At the PBE level, a freestanding sheet of CdZnCl4 (biaxially strained in plane by +3.6%) shows an average distance from each atom to its closest neighbor of 2.557 angstrom, a vertical height h between the lowest and highest atoms of 2.706 angstrom, a smallest first-neighbour distance of chlorine of 2.506 angstrom and a longest center-to-vertex distance in the Cl coordination polyhedron of 2.705 angstrom. According to PBEsol, Ir3Pt (Pm-3m) (on the lattice of Ni3Pt) has an average distance from each atom to its closest neighbor of 2.546 angstrom and an average Ir-site bond length (12 nearest neighbors) of 2.546 angstrom. According to r2SCAN+D3(BJ), GeS2 (Ibam) (+2.4% biaxial strain in the (001) plane, other dimensions held) has an average distance from each atom to its closest neighbor of 2.228 angstrom, a smallest first-neighbour distance of germanium of 2.228 angstrom and a longest center-to-vertex distance in the Ge coordination polyhedron of 2.228 angstrom. According to PBE, NaNCO (No. 160) (+2.4% uniaxial deformation along [0001], cell otherwise fixed) has an average distance from each atom to its closest neighbor of 1.528 angstrom, a smallest first-neighbour distance of nitrogen of 1.195 angstrom and a longest center-to-vertex distance in the N coordination polyhedron of 1.195 angstrom. According to PBE+D3(BJ), As2Se3 (arsenic triselenide) (No. 12) ((100) biaxial strain, ε_∥ = +2%, ε_⊥ = 0) has an average distance from each atom to its closest neighbor of 2.533 angstrom, a smallest first-neighbour distance of selenium of 2.451 angstrom and a longest center-to-vertex distance in the Se coordination polyhedron of 3.050 angstrom. According to PBEsol, Sn2Mo2N5F5 (Pm) (+2.25% shear strain between [001] and [010]) (remark: doubtful: the cells may differ in a second way, such as a distortion that only some of them made, so their differences needn't come from the stated change) has an average distance from each atom to its closest neighbor of 1.917 angstrom, a smallest first-neighbour distance of tin of 1.946 angstrom and a longest center-to-vertex distance in the Sn coordination polyhedron of 2.395 angstrom. At the PBE level, stishovite (SiO2) (P42/mnm) (+1.2% shear strain between [001] and [100]) shows an average distance from each atom to its closest neighbor of 1.769 angstrom, a smallest first-neighbour distance of silicon of 1.769 angstrom and a longest center-to-vertex distance in the Si coordination polyhedron of 1.837 angstrom. According to PBEsol, BaCaTi2O6 (No. 225) (cell parameters taken from BaSrTi2O6) has an average distance from each atom to its closest neighbor of 2.129 angstrom and an average Ca-site bond length (12 nearest neighbors) of 2.781 angstrom. At the PBEsol level, Cd7ZnS8 (No. 156) (cell parameters taken from Cd7ZnSe8) shows an average distance from each atom to its closest neighbor of 2.591 angstrom and an average S-site bond length (4 nearest neighbors) of 2.615 angstrom. At the PBEsol level, tetragonal lead titanate (No. 99) ((001) biaxial strain, ε_∥ = -3.6%, ε_⊥ = 0) shows an average distance from each atom to its closest neighbor of 1.977 angstrom, a smallest first-neighbour distance of lead of 2.497 angstrom and a longest center-to-vertex distance in the Pb coordination polyhedron of 2.668 angstrom. At the r2SCAN+D3(BJ) level, Mo3ReS6Se2 (Cm) (+1.5% shear strain between [100] and [010]) shows an average distance from each atom to its closest neighbor of 2.409 angstrom, a smallest first-neighbour distance of rhenium of 2.356 angstrom and a longest center-to-vertex distance in the Re coordination polyhedron of 2.490 angstrom. According to PBEsol, Hg2TeS (No. 166) (cell parameters taken from Ga2TeS) has an average distance from each atom to its closest neighbor of 2.710 angstrom and an average Hg-site bond length (6 nearest neighbors) of 2.755 angstrom. At the PBE level, ZrHfN2 (No. 59) (-2.25% uniaxial deformation along [010], cell otherwise fixed) shows an average distance from each atom to its closest neighbor of 2.252 angstrom, a smallest first-neighbour distance of zirconium of 2.285 angstrom and a longest center-to-vertex distance in the Zr coordination polyhedron of 2.293 angstrom. At the PBEsol level, PdPt3Ge2Si2 (No. 6) (cell parameters taken from PdNi3Ge2Si2) shows an average distance from each atom to its closest neighbor of 2.369 angstrom and an average Pt-site bond length (10 nearest neighbors) of 2.558 angstrom. At the PBE level, Mg3N2O8 (P21/c) (+2% uniaxial strain along [001], other dimensions held) shows an average distance from each atom to its closest neighbor of 1.537 angstrom, a smallest first-neighbour distance of magnesium of 2.006 angstrom and a longest center-to-vertex distance in the Mg coordination polyhedron of 2.179 angstrom. According to PBEsol, CuPtInPb (No. 216) (cell parameters taken from LiPtInPb) has an average distance from each atom to its closest neighbor of 2.904 angstrom and an average Cu-site bond length (8 nearest neighbors) of 2.904 angstrom. At the PBE+D3(BJ) level, WMo2ReS8 (P3m1) (+3% shear strain between [1-100] and [11-20]) shows an average distance from each atom to its closest neighbor of 2.390 angstrom, a smallest first-neighbour distance of sulfur of 2.385 angstrom and a longest center-to-vertex distance in the S coordination polyhedron of 2.419 angstrom. According to PBEsol, InAlO3 (No. 221) (cell parameters taken from LaAlO3) has an average distance from each atom to its closest neighbor of 2.042 angstrom and an average In-site bond length (12 nearest neighbors) of 2.667 angstrom. At the PBEsol level, Heusler TiFe2Sn (No. 225) ((001) biaxial strain, ε_∥ = +1%, ε_⊥ = 0) shows an average distance from each atom to its closest neighbor of 2.601 angstrom, a smallest first-neighbour distance of tin of 2.601 angstrom and a longest center-to-vertex distance in the Sn coordination polyhedron of 2.601 angstrom. According to PBE, MnFeB8 (No. 10) (applied [100]–[010] shear of +1.5%) has an average distance from each atom to its closest neighbor of 1.768 angstrom, a smallest first-neighbour distance of boron of 1.706 angstrom and a longest center-to-vertex distance in the B coordination polyhedron of 2.151 angstrom. According to PBEsol, Ag2PbAsI (No. 156) ((0001) biaxial strain, ε_∥ = +1.5%, ε_⊥ = 0) has an average distance from each atom to its closest neighbor of 2.729 angstrom, a smallest first-neighbour distance of iodine of 2.962 angstrom and a longest center-to-vertex distance in the I coordination polyhedron of 3.635 angstrom. According to PBE+D3(BJ), Bi3SbTe6 (No. 6) ((001) biaxial strain, ε_∥ = +3%, ε_⊥ = 0) has an average distance from each atom to its closest neighbor of 3.101 angstrom, a smallest first-neighbour distance of bismuth of 3.077 angstrom and a longest center-to-vertex distance in the Bi coordination polyhedron of 3.296 angstrom. According to PBEsol, RhPtCu2 (No. 123) (cell parameters taken from RhPtAl2) has an average distance from each atom to its closest neighbor of 2.609 angstrom and an average Cu-site bond length (14 nearest neighbors) of 2.789 angstrom. According to PBE, GaAl2PAs2 (No. 156) (+1.5% uniaxial deformation along [0001], cell otherwise fixed) has an average distance from each atom to its closest neighbor of 2.446 angstrom, a smallest first-neighbour distance of arsenic of 2.470 angstrom and a longest center-to-vertex distance in the As coordination polyhedron of 2.509 angstrom. At the PBEsol level, Ag2CdPb (No. 225) (cell parameters taken from Li2CdPb) shows an average distance from each atom to its closest neighbor of 2.917 angstrom and an average Ag-site bond length (8 nearest neighbors) of 2.917 angstrom. According to LDA, InAl5N6 (P3m1) (-2.4% biaxial strain in the (0001) plane, other dimensions held) has an average distance from each atom to its closest neighbor of 1.873 angstrom, a smallest first-neighbour distance of aluminum of 1.841 angstrom and a longest center-to-vertex distance in the Al coordination polyhedron of 1.874 angstrom. At the PBEsol level, In5Sb4Bi (No. 44) ((001) biaxial strain, ε_∥ = +1.5%, ε_⊥ = 0) shows an average distance from each atom to its closest neighbor of 2.860 angstrom, a smallest first-neighbour distance of indium of 2.852 angstrom and a longest center-to-vertex distance in the In coordination polyhedron of 2.927 angstrom. According to PBEsol, KY3S3TeSe (No. 174) (cell parameters taken from AgY3S3TeSe) has an average distance from each atom to its closest neighbor of 2.597 angstrom and an average K-site bond length (3 nearest neighbors) of 2.762 angstrom. According to PBE, anatase titanium dioxide (+1% uniaxial deformation along [110], cell otherwise fixed) has an average distance from each atom to its closest neighbor of 1.957 angstrom, a smallest first-neighbour distance of oxygen of 1.957 angstrom and a longest center-to-vertex distance in the O coordination polyhedron of 2.005 angstrom. According to PBEsol, MgLi (No. 221) (cell parameters taken from MgAu) has an average distance from each atom to its closest neighbor of 2.822 angstrom and an average Li-site bond length (8 nearest neighbors) of 2.822 angstrom. According to PBEsol, YGaAl4N6 (No. 8) (cell parameters taken from ScGaAl4N6) has an average distance from each atom to its closest neighbor of 1.893 angstrom and an average Y-site bond length (4 nearest neighbors) of 2.138 angstrom. According to LDA, Ga3AlSb4 (No. 38) (+2% uniaxial deformation along [010], cell otherwise fixed) has an average distance from each atom to its closest neighbor of 2.641 angstrom, a smallest first-neighbour distance of gallium of 2.637 angstrom and a longest center-to-vertex distance in the Ga coordination polyhedron of 2.658 angstrom.